DFT results

| Compound | System | Method | Remark | Result |
|---|---|---|---|---|
| 2H-stacked MoTe2 (P63/mmc) in which iodine substitutes for 2.08% of the tellurium atoms (impurity density 5.4×10²⁰ cm⁻³) | layered crystal in bulk form, neutral dopant superlattice, r2SCAN+rVV10 cell parameters of the undoped host, SOC excluded | TASK on r2SCAN+rVV10 geometries | not checked against measurements | free electrons per dopant 1 |
| cubic Y2O3 | defect pair of a substitutional In impurity at the Y site and a missing Y atom, at the lowest point of the migration energy curve | hybrid DFT (HSE06) | a rival form or path lies close; not checked against measurements | relaxation volume (charge state -3, electron reservoir at the VBM) 10.1 Å³; trace of the relaxation volume tensor for q = -3, EF at the CBM -3.8 Å³ |
| clean m-ZrO2(-111) | surface Zr atom (bonded to 6 O, and to O of the adsorbate; 0.9 Å below the adsorbate-free surface's top heavy atom; one of 2 alike) beside intact adsorbed CoCp(CO)2, coverage 0.75 × 10¹⁴ cm⁻² | r2SCAN ΔSCF on r2SCAN+rVV10 geometries | its lab check passed, but had no case like this; less sure for a transition metal in a compound | Zr 3d5/2 XPS shift due to initial-state effects, measured from the substrate's own peak -0.01 eV |
| amorphous Ga-Zn-O with Ga:Zn = 5:1 | O atom (bonded to 3 Ga at 1.86 to 1.88 Å), melt-quench model no. 7, without defects | DFT (r2SCAN) | such values missed their lab check; a learned potential made the glass | oxygen-17 quadrupolar coupling C_Q 6.17 MHz; ηQ 0.33 |